Computed values

rhombohedral Mg3(AsO4)2 (space group R-3m) by HSE06 hybrid DFT -> calculated energy gap 4.89 eV
tetragonal GdSb2O4I (space group P4/mmm) by HSE06 hybrid DFT -> calculated energy gap 1.38 eV
Mg2Al2S5 (space group P-3m1) by GW (G0W0 from r2SCAN) -> calculated energy gap 3.84 eV
cubic ZnBe3Te4 (space group P-43m) by r2SCAN meta-GGA -> calculated energy gap 2.25 eV
tetragonal ordered Mg0.5Zn0.5S (space group P-4m2) by DD-RSH-CAM with spin-orbit coupling -> calculated energy gap 4.71 eV
monoclinic Pt5S4 (space group P21/c) by HSE06 hybrid DFT -> calculated energy gap 0.00 eV
tetragonal Zr3Al2 (space group P42/mnm) by r2SCAN meta-GGA -> calculated energy gap 0.00 eV [experiment: band gap 0 eV (metallic, no gap)]
LaSbS3 (space group P21/c) by HSE06 hybrid DFT -> calculated energy gap 2.40 eV
orthorhombic DyClF2 (space group Cmcm) by HSE06 hybrid DFT (remark: 4f levels left out) -> calculated energy gap 6.64 eV
monoclinic Cr2TcSe4 (space group C2/m) by HSE06 hybrid DFT -> calculated energy gap 0.00 eV
tetragonal La16Pd31B32C16Sb (space group I-42m) by r2SCAN meta-GGA -> calculated energy gap 0.00 eV
CaMg28PdCr2O32 (space group Fmm2) by HSE06 hybrid DFT -> calculated energy gap 2.19 eV
cubic Ag2O (space group Pn-3m) by r2SCAN+rVV10 -> calculated energy gap 0.24 eV [experiment: band gap 1.2 eV]
trigonal Bi7Ru16TaO48 (space group P-31m) by HSE06 hybrid DFT -> calculated energy gap 0.82 eV
tetragonal GaOF (space group P41212) by HSE06 hybrid DFT -> calculated energy gap 5.12 eV
orthorhombic CrRuP (space group Pnma) by HSE06 hybrid DFT -> calculated energy gap 0.31 eV